At the PW6B95-D3(BJ)//ωB97X-D3(BJ) level, the gas-phase reaction TiCl4 + N2H4 → Ti(NH2NH)Cl3 + HCl (remark: the same calculation in ωB97M-V missed its lab check on activation energies) shows an activation enthalpy at 298 K (from separated reactants, singlet path) of 12.7 kJ/mol. At the ωB97M-V//PBE0-D3(BJ) level, the gas-phase reaction AlH2(dmap) → AlH2(CH3N(CH2)CH3) + CH3CHO (dmap: 1-dimethylamino-2-propoxide) (remark: this method missed its lab check on main-group barriers; the saddle lies below the separated products) shows an activation enthalpy at 298 K (one step) of 247.2 kJ/mol. At the PW6B95-D3(BJ)//ωB97X-D3(BJ) level, the gas-phase reaction MoF6 + Si(CH3)(OSiH3)3 → Mo(CH3)F5 + SiF(OSiH3)3 (second reactant: a molecular model of a methyl; surface modeled: a low-k organosilicate) (remark: not checked against measurements) shows an activation enthalpy at 298 K (from separated reactants, singlet path) of 180.0 kJ/mol. According to PW6B95-D3(BJ)//ωB97X-D3(BJ), the gas-phase formation of SiHF3 and SiH3SiH2F from SiF4 and Si2H6 via ligand exchange (remark: not checked against measurements) has an activation enthalpy at 298 K (from separated reactants, singlet path) of 159.6 kJ/mol. At the r2SCAN-D4//ωB97M-V level, the gas-phase reaction SiI(CH3)3 → Si(CH2)(CH3)2 + HI (remark: the same calculation in ωB97M-V missed its lab check on main-group barriers; the saddle lies below the separated products) shows an activation enthalpy at 298 K (one step) of 271.6 kJ/mol. According to PBE0-D3(BJ)//ωB97X-D3(BJ), the gas-phase abstraction Ru(dmpd)2 + CH3 → Ru(CH3C(CH2)CHC(CH2)CH2)(dmpd) + CH4 (dmpd: 2,4-dimethylpentadienyl) (remark: the same calculation in ωB97M-V missed its lab check on activation energies) has an activation enthalpy at 298 K (from separated reactants, doublet path) of 25.7 kJ/mol. According to ωB97M-V//ωB97X-D3(BJ), the gas-phase reaction WCl5 + cyclo[OSiH2OSiH2] → W(OSiH2OSiH2Cl)Cl4 (second reactant: a molecular model of a siloxane ring of two Si; surface modeled: silica) (remark: not checked against measurements; strong spin-orbit coupling is left out) has an activation enthalpy at 298 K (from separated reactants, doublet path) of -58.2 kJ/mol. According to CCSD(T)//PBE0-D3(BJ), the gas-phase reaction AlH(CH3)I → Al(CH3) + HI (remark: the same calculation in ωB97M-V missed its lab check on main-group barriers; the saddle lies below the separated products) has an activation enthalpy at 298 K (one step) of 253.1 kJ/mol. According to ωB97M-V//ωB97X-D3(BJ), the gas-phase addition of HI to MoO2Cl2 to form MoO(OH)Cl2I (remark: not checked against measurements) has an activation enthalpy at 298 K (from separated reactants, singlet path) of 68.6 kJ/mol. At the ωB97M(2)//PBE0-D3(BJ) level, the gas-phase reaction Pt(MeCp)HMe2 → Pt(MeCp)Me + CH4 (remark: not checked against measurements; the saddle lies below the separated products) shows an activation enthalpy at 298 K (one step) of 70.6 kJ/mol. According to r2SCAN-D4//ωB97M-V, the gas-phase reaction S(OEt)2 → S(OH)(OEt) + C2H4 (remark: not checked against measurements) has an activation enthalpy at 298 K (one step) of 202.0 kJ/mol. According to CCSD(T)//ωB97X-D3(BJ), the gas-phase addition MoOF4 + SiH2Cl2 → Mo(SiH2ClO)ClF4 (remark: not checked against measurements; its basis overbinds saddles with such heavy atoms, so the barrier is probably too low) has an activation enthalpy at 298 K (from separated reactants, singlet path) of 123.9 kJ/mol. At the rev-vdW-DF2//ωB97M-V level, the gas-phase reaction AlH2F → AlF + H2 (remark: the same calculation in ωB97M-V missed its lab check on main-group barriers) shows an activation enthalpy at 298 K (one step) of 306.3 kJ/mol. According to ωB97M-V//ωB97X-D3(BJ), the gas-phase protolysis CoCp2 + HI → CoCpI + CpH (remark: this method missed its lab check on activation energies) has an activation enthalpy at 298 K (from separated reactants, quartet path) of 60.2 kJ/mol. At the PBE0-D3(BJ)//ωB97X-D3(BJ) level, the gas-phase oxidative addition Rh(EtCp) + NH3 → RhH(EtCp)(NH2) (remark: the same calculation in ωB97M-V missed its lab check on activation energies) shows an activation enthalpy at 298 K (from separated reactants, triplet path) of 4.0 kJ/mol. At the PW6B95-D3(BJ)//ωB97X-D3(BJ) (ωB97X-V for some structures) level, the gas-phase reaction WCl6 + CH3OH → W(CH3O)Cl5 + HCl (remark: the same calculation in ωB97M-V missed its lab check on activation energies; part of the path wasn't followed, so the barrier may be higher) shows an activation enthalpy at 298 K (from separated reactants, singlet path) of 68.5 kJ/mol. According to ωB97M(2)//PBE0-D3(BJ), the gas-phase reaction CF2CCHC(CF2)OH → CF2CCCCF2 + H2O (remark: the same calculation in ωB97M-V missed its lab check on main-group barriers) has an activation enthalpy at 298 K (one step) of 340.7 kJ/mol. According to CCSD(T)//PBE0-D3(BJ), the gas-phase reaction CoI2 + H2 → CoHI + HI (remark: not checked against measurements; the saddle lies below the separated products; spin-orbit coupling is treated only roughly; the program warned about an electronic state; oxidative addition wasn't searched) has an activation enthalpy at 298 K (one step, from separated reactants) of 137.6 kJ/mol. According to ωB97M(2)//PBE0-D3(BJ), the gas-phase reaction SiH3Me + NH3 → SiH3(NH2) + CH4 (remark: not checked against measurements; the barrier from the reactants' complex may be much higher) has an activation enthalpy at 298 K (one step, from separated reactants) of 212.5 kJ/mol. According to r2SCAN-D4//PBE0-D3(BJ), the gas-phase reaction Sr(NEtMe)2 → SrH(NEtMe) + MeN=CHMe (remark: not checked against measurements; the saddle lies below the separated products) has an activation enthalpy at 298 K (one step) of 81.1 kJ/mol. At the r2SCAN-D4//PBE0-D3(BJ) level, the gas-phase reaction Ge2H6 + HF → GeH2(GeH3)F + H2 (remark: not checked against measurements; the barrier from the reactants' complex may be much higher) shows an activation enthalpy at 298 K (one step, from separated reactants) of 138.8 kJ/mol. According to PW6B95-D3(BJ)//ωB97X-D3(BJ), the gas-phase reaction Hf(CH3)2Cp2 + Si(NH2)4 → Hf(NHSi(NH2)3)(CH3)2Cp + CpH (second reactant: a molecular model of an amino group; surface modeled: silicon nitride) (remark: not checked against measurements; another of the model's groups binds in the highest saddle, which may lie too low) has an activation enthalpy at 298 K (from separated reactants, singlet path) of 91.8 kJ/mol. At the PW6B95-D3(BJ)//ωB97X-D3(BJ) level, the gas-phase reaction WF6 + Si(CH3)(OSiH3)3 → W(CH3)F5 + SiF(OSiH3)3 (second reactant: a molecular model of a methyl; surface modeled: a low-k organosilicate) (remark: not checked against measurements) shows an activation enthalpy at 298 K (from separated reactants, singlet path) of 202.3 kJ/mol. At the r2SCAN-D4//ωB97X-D3(BJ) level, the gas-phase reaction Hf(CH3O)(MeCp)2(CH3) + cyclo[CH2SiH2CH2SiH2] → Hf(CH2SiH2CH2SiH2CH3)(CH3O)(MeCp)2 (second reactant: a molecular model of a carbosilane ring of two Si; surface modeled: a low-k organosilicate) (remark: not checked against measurements; another of the model's groups binds in the highest saddle, which may lie too low) shows an activation enthalpy at 298 K (from separated reactants, singlet path) of 172.9 kJ/mol. According to CCSD(T)//PBE0-D3(BJ), the gas-phase reaction CoCp2 → Co + [CH]1[CH][CH][CH]([CH]2[CH][CH][CH][CH]2)[CH]1 (remark: the same calculation in ωB97M-V missed its lab check on main-group barriers; the saddle lies below the separated products; a large T1 diagnostic; a ground state's spin is unsure; a bond opens before this saddle, over an unknown barrier; the products need a change of spin) has an activation enthalpy at 298 K (one step) of 287.6 kJ/mol. According to CCSD(T)//PBE0-D3(BJ), the gas-phase reaction CH3NCHC(CH2)OH → CH2CCHNCH2 + H2O (remark: the same calculation in ωB97M-V missed its lab check on main-group barriers) has an activation enthalpy at 298 K (one step) of 353.1 kJ/mol. At the ωB97M(2)//PBE0-D3(BJ) level, the gas-phase reaction SiF3(NEtMe) → SiHF3 + MeN=CHMe (remark: not checked against measurements) shows an activation enthalpy at 298 K (one step) of 298.5 kJ/mol. At the RPBE//ωB97M-V level, the gas-phase reaction Sc(acac)3 → Sc(acac)2(CH3) + CH3C(O)CHCO (acac: acetylacetonate) (remark: the same calculation in ωB97M-V missed its lab check on main-group barriers; a bond opens before this saddle, over an unknown barrier) shows an activation enthalpy at 298 K (one step) of 287.4 kJ/mol. At the r2SCAN-D4//PBE0-D3(BJ) level, the gas-phase reaction W(NtBu)2(NMe2)2 + HF → W(NtBu)2F(NMe2) + HNMe2 (remark: not checked against measurements; the reactants first form a complex; the barrier from the reactants' complex may be much higher) shows an activation enthalpy at 298 K (one step, from separated reactants) of -36.6 kJ/mol. According to r2SCAN-D4//ωB97X-D3(BJ), the gas-phase reaction Hf(CH3)2Cp2 + B(OH)(OSiH3)2 → Hf(OB(OSiH3)2)(CH3)Cp2 + CH4 (second reactant: a molecular model of boron's hydroxyl; surface modeled: silica) (remark: not checked against measurements) has an activation enthalpy at 298 K (from separated reactants, singlet path) of 14.2 kJ/mol. According to r2SCAN-D4//ωB97X-D3(BJ), the gas-phase abstraction SiH(N(CH3)2)3 + H → Si(N(CH3)2)3 + H2 (remark: the same calculation in ωB97M-V missed its lab check on activation energies; part of the path wasn't followed, so the barrier may be higher) has an activation enthalpy at 298 K (from separated reactants, doublet path) of -19.0 kJ/mol. At the PBE0-D3(BJ) level, the gas-phase reaction BiH2(NHtBu) → BiH + tBuNH2 (remark: not checked against measurements; the products need a change of spin) shows an activation enthalpy at 298 K (one step) of 134.3 kJ/mol and an activation entropy at 298 K and 1 bar (one step) of 0 J/(mol K).